| Crystal | Space group | System | Theory | Remark | Result |
|---|---|---|---|---|---|
| MgZnS2 | Pmc21 | (010) surface, 20.3 Å film | PBEsol+D3 | - | theoretical band gap 2.53 eV |
| Ni2AuZn | P4/mmm | - | HSE | doubtful: the cell isn't fully relaxed | volume 13.6 Å³ per atom |
| MnAu2Sn6 (001) | Immm | 14.3 Å film | optB88-vdW | - | spin polarisation near the Fermi level -25.53 %; largest spin moment on one atom 2.611 μB |
| Zn3BN3 | P4/mmm | - | HSE | - | density of states within about 0.4 eV of the Fermi level 0.023 states/eV per atom |
| scandium niobate | C2/m | - | r²SCAN | doubtful | hole mass (harmonic mean over directions) 5.664 m_e |
| Mg2Cd2Se3Te (11-20) | R3m | 8.7 Å film | r2SCAN+D3(BJ)-ATM | - | electron affinity 3.69 eV |
| Hf2TiRh2NiAl3 | Amm2 | neutral vacancy on the Rh sublattice, 27-atom cell, from the pure elements | r²SCAN | - | formation energy 3.25 eV |
| Au4Cu5Zn | - | film with its surfaces parallel to the (100) planes, about 13 Å thick (on the ordered crystal's own axes), with Pt for the outermost Au | GGA-PBEsol | - | density of states within about 0.2 eV of the Fermi level 0.336 states/eV per atom |